Computed values

With PBEsol ΔSCF on r2SCAN+rVV10 geometries, we obtain for a surface Hf atom (bonded to 6 O, and to C of the adsorbate; 3.1 Å below the adsorbate-free surface's top heavy atom; one of 2 alike) beside intact adsorbed CH2 on a-HfO2 (6.7 OH/nm²) (surface coverage 0.84 nm⁻²) (remark: its lab check passed, but had no case like this; one small patch, and a learned potential made the glass; its calibration, in a metal, may not carry over; at best metastable, as a reacted form is lower; a bond of the surface opens; less sure for a transition metal in a compound) a core-level Hf 4f7/2 binding energy (from the vacuum level of the adsorbate-free surface, calibrated to one measured line) of 20.34 eV.